DFT results

We ran HSE06 on platinum in an interstitial position (Ptᵢ) in wurtzite GaN in P6₃mc, #186 (charge +3, spin 1/2, about C1 symmetry, nucleus: Ga with 4 N at 1.93 to 1.98 Å, 4.32 Å from the atom with the most spin) (remark: this charge is never the stable one; the isotropic part lacks core polarization) and found that its ⁶⁹Ga isotropic hyperfine coupling is 85.7 MHz and its b(⁶⁹Ga) (axial hf term, A∥ = a + 2b) is 15.4 MHz.

We ran r2SCAN+rVV10//rev-vdW-DF2 on NH₂NH adsorbed on the (211) face of iridium already covered with 1.6 cyclopentadienyl ligands per square nanometer (in-plane cell area 1.82 nm²) (remark: the same calculation in rev-vdW-DF2 missed its lab check on clean surfaces; the clean surface's cell may differ in width) and found that its shift in adsorption energy vs. the clean surface (positive if weaker) is 0.29 eV.

We ran HSE06 on r2SCAN+rVV10 geometries on the polar Pca2₁ phase of Hf₀.₇₅Zr₀.₂₅O₂ with 6.25 cat.% Ge (no applied stress, Hf₂₃Zr₇Ge₂O₆₄ quasirandom supercell (one configuration), homogeneous reversal via polar-spacer layer interchange) (remark: not checked against measurements; may be too low, as this method's own top may lie elsewhere; another path to the same state is lower) and found that its ferroelectric switching energy barrier is 9.3 meV per formula unit.

When Ni on Zr's site in monoclinic ZrO2 in P21/c (net spin 1 μB at charge -1 and 2 μB at charge -2) is calculated with HISS (remark: the host also self-traps holes; such barriers missed their lab check, and real ones can be far lower), the E_b,p (classical, CC diagram, q = -2 before capture) is 0.08 eV and the Marcus-theory energy barrier to hole capture, initial charge -2 is 0.02 eV.

When the third intermediate in the aqueous cleavage of the Si-N bond of SiF3-NHSi(NH2)3 (a cluster model of silicon nitride) by water (3 further explicit waters, in pure water, associative path; at this point: adduct) is calculated with B3LYP-D4/C-PCM, the Si–N distance to the leaving group is 1.961 angstrom, the silicon–oxygen distance in the new bond is 1.638 angstrom and the angle between the newly bound group and the leaving group at the reaction center is 88 degrees.

When an O atom (bonded to 2 In and 2 Zn; 2.52 Å from the defect) at interstitial H (charge +1; as a hydroxyl; nearest metals In at 2.5 Å, In at 2.6 Å, Zn at 2.6 Å, In at 2.7 Å and Zn at 2.7 Å) in amorphous In-Ga-Zn oxide (In:Ga:Zn = 5:1:3) is calculated with HSE06 on r2SCAN geometries (remark: such values missed their lab check; a learned potential made the glass), the C_Q (e²qQ/h) of ¹⁷O is -2.12 MHz.

When a surface O atom (bonded to H and Zn, and to In of the adsorbate; 0.4 Å above the adsorbate-free surface's top heavy atom) beside the adsorbed product of the step O-H* + O-InMe2* → (O)2InMe* + CH4 (earlier: InMe3 binds at O-H and loses Me as CH4) on hydroxylated wurtzite ZnO(0001), with 5.6 bridging OH per nm² (coverage 0.92 per nm²) is calculated with r2SCAN ΔSCF on r2SCAN+rVV10 geometries (remark: its lab check passed, but had no case like this; the slab has an unscreened polarization field; the product may have lower forms), the final-state term of ΔE_B(O 1s) relative to the substrate peak is 0.89 eV.

We ran r2SCAN with a full core hole on an O atom (neighbours Zn at 2.04 Å (which has 5 O), Zn at 2.07 Å (4 O), In at 2.08 Å (5 O), Zn at 2.15 Å (4 O); 2.41 Å from the defect) at an O vacancy (charge +2; the missing O was bonded to 1 In and 3 Zn; nearest metals Zn at 2.2 Å, Zn at 2.2 Å, Zn at 2.3 Å, In at 2.4 Å and Zn at 3.0 Å) in amorphous In-Ga-Zn oxide (In:Ga:Zn = 1:3:6) (remark: such values missed their lab check; a learned potential made the glass; includes a lasting rearrangement of the glass) and found that its ΔE_onset (O K-edge XAS, relative to the same atom without the defect) is -0.10 eV and its shift of the intensity-weighted mean energy of the O K-edge absorption vs. the same atom with the defect absent is 0.24 eV.

We ran rev-vdW-DF2 on the band of the Ga-O stretch of O bonded to Ga and Si (mixed with the antisymmetric Si-Cl stretch of Cl bonded to Si; one mode per cell) at the reacting site before the step O-H* + O-Si(SiCl3)Cl2* → (O)2Si(SiCl3)Cl* + HCl (earlier: Si2Cl6 binds at O-H and loses Cl as HCl; SiCl3 = trichlorosilyl) on amorphous InGaZnO₄ with 6.9 OH/nm² (in-plane cell area of 1.2 nm²) (remark: one small patch, and a learned potential made the glass) and found that its average bond length for the stretching mode is 1.830 angstrom.

We ran optB88-vdW//rev-vdW-DF2 on TiBr₄ adsorbed on an aluminum-terminated Al₃Ti(110) slab precovered with 17.1 hydrogen atoms per nm² (in-plane cell area 1.4 nm²) (remark: the same calculation in rev-vdW-DF2 missed its lab check on clean surfaces; the search may have missed a lower arrangement of the layer) and found that its adsorption energy (negative values indicate binding) is -1.45 eV.

We ran LAK on r2SCAN geometries on an O atom (bonded to 1 Ga and 2 Zn; 3.31 Å from the defect) at an O vacancy holding one H (charge -1; as H on metal; the missing O was bonded to 1 Ga and 3 Zn; nearest metals Zn at 1.8 Å, Zn at 1.9 Å, Zn at 1.9 Å, Ga at 2.3 Å and Zn at 3.2 Å) in amorphous Ga-Zn mixed oxide with a molar Ga-to-Zn ratio of 1:2 (remark: such values missed their lab check; a learned potential made the glass; metals trap two of the electrons, and in HSE06 such forms are almost never as stable as charge +1) and found that its C_Q (e²qQ/h) of ¹⁷O is -3.27 MHz.

When an isolated Ru adatom on Ru(0001) carrying one I atom per four surface atoms is calculated with transition-state theory on PBEsol with r2SCAN+rVV10's prefactor (remark: not checked against measurements; functionals disagree on its spin; the added element's arrangement is assumed), the k_hop per path along the easiest direction (T = 25 °C) is 160000 s⁻¹, the k_hop per path along the easiest direction (T = 100 °C) is 4.6e+06 s⁻¹, the k_hop per path along the easiest direction (T = 250 °C) is 2e+08 s⁻¹ and the k_hop per path along the easiest direction (T = 400 °C) is 1.7e+09 s⁻¹.

When the reaction AsH3(g) → AsH2* + H* (dissociative adsorption; AsH2 goes to the Ga atom and H to the Sb atom) at two bonded surface atoms (bare Ga and bare Sb) on clean GaAs(110) surface (A = 1.35 nm² per surface cell) is calculated with HSE06-D3(BJ)//r2SCAN+rVV10 (remark: r2SCAN+rVV10 missed its lab check on barriers), the surface reaction barrier from the adsorbed reactant, E_act is 1.20 eV, the ΔE‡ measured from the infinitely separated reactants is 0.35 eV and the activation energy for the back reaction is 0.59 eV.

When the aqueous cleavage of the Si-C bond of Si(OSiH3)(OH)2-CH3 (a cluster model of a low-k organosilicate) by NH2O⁻ (3 further explicit waters, etchant at 1 mol/L, associative path) is calculated with ωB97M-V/SMD//B3LYP-D4 (remark: this method missed its lab check; B3LYP-D4 and ωB97M-V disagree, so the saddle may be misplaced), the gas-phase electronic contribution to the activation free energy at 25 °C is 149.6 kJ mol⁻¹, the continuum solvation component of the Gibbs free energy barrier at 25 °C is 8.4 kJ mol⁻¹, the ΔZPE‡ at 25 °C is -13.9 kJ mol⁻¹, the thermal enthalpy term ΔH‡_therm of the Gibbs energy of activation at 25 °C is 0.3 kJ mol⁻¹ and the contribution of the entropy of activation to ΔG‡ at 25 °C (−TΔS‡) is 2.5 kJ mol⁻¹.

We ran r2SCAN+rVV10 on rev-vdW-DF2 geometries on an ordered monolayer of the thiol C6H6S (R-SH → RS* + H*, R = phenyl, H* on a surface anion) on bare hexagonal La2O3(0001) (2.99 molecules per nm², 2 per cell) (remark: not checked against measurements; includes a rearrangement of the surface) and found that its reaction energy per molecule relative to the uncoated surface and gas-phase molecules (negative = favorable) is -1.81 eV.

When a free-standing 0.22 nm thick (100) film of NTa in Fm-3m, #225 (1-atom-thick layer) is calculated with r2SCAN (remark: this method missed its lab check on elements' work functions; magnetic here, unlike the bulk, perhaps spuriously), the workfunction ϕ is 3.98 eV.